Calculated properties

Crystal & Space group & Method & ΔE relative to P212121 [meV atom⁻¹] \\
\hline
SiO2 & P6222 & non-SCC DFTB (tight binding) & 1.73 \\